First-principles data

## Si(100)-(2×1), with one H on each dimer atom, reaction aniline → NHPh* + H* (by N-H scission, opening one of the surface's Si-Si bonds), 1.18 nm² cell
rev-vdW-DF2//r²SCAN+rVV10 results
remark: r2SCAN+rVV10 missed its lab check on barriers; the saddle covers only part of the step
activation barrier relative to the adsorbed state: 1.03 eV
transition-state energy relative to the separated reactants: 0.65 eV

## otherwise adsorbate-free Ge(001)-(2×1), reaction H* + H* → H2(g) (recombinative desorption) at the two atoms of one dimer (Ge-H and Ge-H), 2.56 nm² slab cell
RPBE//r²SCAN+rVV10 results
remark: r2SCAN+rVV10 missed its lab check on barriers; a higher saddle may lie on the way; other bonds change too; the surface rearranged as it relaxed
E_act: 1.74 eV
activation energy of the reverse reaction starting from the adsorbed products: 1.03 eV